According to PBE+D3, Ga$_3$As$_2$Sb in I$\bar{4}$m2 has an average volume per atom of 25.2 Å^3/atom.
According to PET-MAD-S 1.6 (machine-learned potential), GaAl$_2$BSb$_4$ in P3m1 (remark: without LO-TO splitting) has a highest optical phonon frequency at Γ of 534 cm^-1.
At the revTPSS level, rock-salt RbBr in Fm$\bar{3}$m shows a CBM effective mass of 0.40 mₑ.
At the PET-MAD-S 1.6 (machine-learned potential) level, AgAu$_2$ in I4/mmm shows an E$_f$ of -0.04 eV atom⁻¹.